Simulation summary

ordered Ga$_{0.125}$Al$_{0.875}$N (Cm), Mn at the Ga position, chemically ordered alloy by DD-RSH-CAM => nearest-neighbour Mn–N distance, charge state +3 1.88 angstrom, off-center displacement of Mn (charge state +3) 0.04 angstrom, nearest-neighbour Mn–N distance, charge state +2 1.86 angstrom, off-center displacement of Mn (charge state +2) 0.02 angstrom, nearest-neighbour Mn–N distance, charge state +1 1.91 angstrom, off-center displacement of Mn (charge state +1) 0.05 angstrom